DFT results

r²SCAN predicts that a (100) slab of Fr4OCl2 (I4/mmm) (11.6 Å thick film) has an EA of 1.10 eV.

r²SCAN gives a (100) slab of AlBP2 (Pmn21) (15.5 Å thick film) an EA of 3.80 eV.

HSE06 gives a (111) film of Rb2ZrBr6 (about 12 Å thick (on the ordered crystal's own axes), with K for the outermost Rb) an EA of 3.29 eV.

r²SCAN gives a (010) slab of In2Al2AsSb3 (P1) (6.6 Å thick film) an EA of 4.62 eV.

HSE12 predicts that a (001) film of ZnWO4 (about 8 Å thick ({101} on the underlying tetragonal axes), with Se for the outermost O) has an EA of 5.55 eV.

BEEF-vdW predicts that a (010) slab of KCNSe (P21/c) (7.5 Å thick film) has an EA of 2.29 eV.

PBEsol+D3 gives a (010) slab of Cd5SSe2Te2 (Cm) (6.6 Å thick film) an EA of 3.90 eV.

r²SCAN predicts that a (001) slab of SrAuP (P213) (13.1 Å thick film) has an EA of 3.49 eV.